Calculated properties

When the recoil ejection of Cu from the surface of initially bare Cu(111), then modified (added F: 4.6 per nm²) (kick along the outward normal to the Cu atom, which has 9 Cu-Cu and 1 Cu-F bonds to the surface and lies 1.45 Å below the highest atom, 0.66 nm² cell at 0 K, one trajectory after a recoil of 5.57 eV) is calculated with r2SCAN molecular dynamics (remark: may be off, as the trajectory didn't conserve energy well), the local magnetic moment in the atomic spheres of the Cu at 14.14 fs is 0.00 Bohr magnetons, the local magnetic moment in the atomic spheres of the Cu at 26.02 fs is 0.00 Bohr magnetons, the local magnetic moment in the atomic spheres of the Cu at 41.41 fs is 0.00 Bohr magnetons, the local magnetic moment in the atomic spheres of the Cu at 58.52 fs is 0.00 Bohr magnetons, the local magnetic moment in the atomic spheres of the Cu at 77.91 fs is 0.00 Bohr magnetons and the local magnetic moment in the atomic spheres of the Cu at 100.79 fs is 0.00 Bohr magnetons.